Task: estimate the HISS result for an Al vacancy near the interface of SiO2 on the polar faces of Al0.25Ga0.75N (3.1 Å into the Al0.25Ga0.75N from interface 1, the metal face, (0001), of Al0.25Ga0.75N against SiO2, at a site bonded to 4 N) (remark: one site in one model; the defect moves or rebonds away from this site; not converged with the cell's size; an unsure charge correction; the same calculation in HSE06 missed its lab check).
Answer: (+4/+3) charge transition level above the VBM of Al0.25Ga0.75N 0.76 eV

Q: What does HISS give for vacant O site near the boundary between Al2O3 and Al0.25Ga0.75N(0001) (amorphous Al2O3 on Al0.25Ga0.75N(0001) (Ga face), interface no. 1, 3.1 Å from the interface into the Al2O3, site with 3 Al nearest neighbours) (remark: one site in one model; not converged with the cell's size; a lower structure may be missing; the same calculation in HSE06 missed its lab check)?
A: The (+2/0) charge transition level above the VBM of Al0.25Ga0.75N is 3.54 eV.

Q: What does r2SCAN meta-GGA give for an N vacancy with added H near the interface of Si3N4 on the polar faces of Al0.25Ga0.75N (1.4 Å into the Al0.25Ga0.75N from interface 1, the metal face, (0001), of Al0.25Ga0.75N against Si3N4) (remark: one site in one model; one charge is only metastable; the same calculation in HSE06 missed its lab check)?
A: The (0/-1) charge transition level above the VBM of Al0.25Ga0.75N is 3.48 eV and the (-1/-2) charge transition level above the VBM of Al0.25Ga0.75N is 3.79 eV.